La₃NbO₇ (Cmcm), Ca at the La position (4-fold site), 16.7% Ca
functional: r²SCAN
total magnetization of the cell: 1 Bohr magnetons
largest single-site spin moment (m_max): 0.140 Bohr magnetons

CuIrMg₃ (Cmcm), (100) face, 4.4 Å film
functional: GGA-PBEsol
work function: 3.5 eV

AgCr₄S₈Zn (F4̄3m)
functional: LDA
remark: doubtful: it includes the strain energy of another functional's geometry
formation energy per atom: -0.7 eV atom⁻¹

Mo₂NbW (F4̄3m)
functional: r²SCAN
V/N: 16 Å³ per atom

AsBrS (P2₁/m), two-dimensional crystal, 1 layer
functional: HSE06+D3
energy of cleavage: 0.2 J/m^2

GaSi₃W₂ (P4mm)
functional: r²SCAN
unit-cell parameter a: 3.218 angstrom
unit-cell edge length c: 8.031 angstrom

Al₄As₃GaSb₂ (I4̄m2), (100) face, 6.2 Å film
functional: r²SCAN
EA: 4.9 eV

FeInTi₂, (110)-oriented slab, about 8 Å thick (on the ordered crystal's own axes), with Al for the outermost In
functional: LDA
calculated electronic band gap: 0.0 eV

BaCaS₂ (P6₃/mmc), (112̄0) face, 8.3 Å film
functional: HSE
EA: 1.5 eV

Se₄TiZr (P2/m), Na at the Zr position, 1 in 4
functional: LDA
density of states N(E) averaged over approximately EF ± 0.4 eV: 0.277 states/eV per atom

Bi₅Cs₆SbSn₂ (P1)
functional: r²SCAN
V/N: 48 Å³ per atom

As₂BiLuSbY₃ (Pm)
functional: BEEF-vdW
density of states N(E) averaged over approximately EF ± 0.4 eV: 0.175 states/eV per atom

AlPt₂Ti (P4/mmm)
functional: HSE
remark: doubtful: it includes the strain energy of another functional's geometry
formation energy per atom: -1.1 eV atom⁻¹

B₄Cr (Pnnm), (001) face, 5.7 Å film
functional: r²SCAN
average distance from each atom to its closest neighbor: 1.751 angstrom
slab thickness between the outermost nuclei: 4.072 angstrom
shortest interatomic distance d_min: 1.658 angstrom

CuInSTe (Cc), (010) face, 4.1 Å film
functional: r²SCAN
calculated direct gap Eg,dir: 1.639 eV

WCr (P4/nmm), (001) surface, 12.0 Å film
functional: GGA-PBEsol
surface energy γ: 4.1 J/m^2

Sc₄SiZn₃ (R3̄m)
functional: GGA-PBEsol
formation energy per atom: -0.5 eV atom⁻¹

AuCa₃Pt₂ (Cmmm), (100) face, 4.9 Å film
functional: AM05
remark: doubtful
work function: 2.2 eV

AlCo₂Zr₂ (Immm), (010) face, 7.8 Å film
functional: LDA
remark: doubtful: it includes the strain energy of another functional's geometry
surface energy γ: 2.4 J/m^2

cubic Cu₃N, Mg at the Cu position, 1 in 24
functional: GGA-PBEsol
remark: doubtful
substitution energy: -0.8 eV

FeKSSe (P2)
functional: vdW-DF2
calculated largest Eg near the Fermi energy: 0.331 eV
calculated highest occupied to lowest unoccupied eigenvalue gap: 0.331 eV

wolframite-type O₄ScTa, Zn at the Sc position, 1 in 4
functional: r²SCAN
total magnetization of the cell: 1 Bohr magnetons
largest single-site spin moment (m_max): 0.124 Bohr magnetons

Hf2CoGe2 (P4/mbm), (100) surface, 9.3 Å film
functional: GGA-PBEsol
work function: 3.9 eV

As₄BrKO₆ (P6/mmm), neutral O vacancy, 36-atom cell
functional: HSE
calculated largest Eg near the Fermi energy: 2.946 eV
calculated highest occupied to lowest unoccupied eigenvalue gap: 2.946 eV